First-principles data

Formula  Symmetry  System  Theory  Remark  E_f [eV atom⁻¹]
Ir2NiV3  C2/m  -  DFT-r2SCAN  -  -0.5
HfRhCuAl  F-43m  -  DFT-r2SCAN  -  -0.7
Cu2Rb2S4Zr  C2/m  -  DFT (LDA)  doubtful: it includes the strain energy of another functional's geometry  -1.2
strontium yttrium oxide  Cmcm  -  MACE-MPA-0+D3(BJ) (machine-learned potential)  -  -3.5
AgBrCl  Cm  sheet, 1 layer  optB86b-vdW  doubtful: it includes the strain energy of another functional's geometry  -0.4
AuBaS3Sc  P21/m  -  DFT-HSE06  -  -1.7
ScInAl  P-6m2  -  r2SCAN+D3(BJ)  -  -0.4
NbTe8Zr3  R-3m  2D slab, 1L  rVV10  -  -0.6